layered hexagonal (held flat) AlN with Zn on 8.33% of the cation sites and Hf on 8.33% of the cation sites, clamped to the wurtzite phase's (0001) plane at +2% biaxial strain, one quasi-random Al40Zn4Hf4N48 cell; r2SCAN+rVV10 (remark: not checked against measurements); a lattice parameter: 3.225 Å; lattice constant c: 4.415 Å